DFT results

Calculations on CsRbHfF6 [P3m1] (+3% uniaxial strain along [11-20], other dimensions held) with HSE06@PBE yield a theoretical bandgap energy of 9.07 eV.
With MS2, we obtain for rock-salt HfC [Fm-3m] a theoretical bandgap energy of 0.00 eV.
With RPBE, we obtain for GeSiS₄ [I4̄, No. 82] a theoretical bandgap energy of 2.41 eV.
Calculations on LuDyFe₄ [F4̄3m, No. 216] (+2.4% biaxial strain parallel to (001), zero out-of-plane strain) with PBEsol yield a theoretical bandgap energy of 0.00 eV.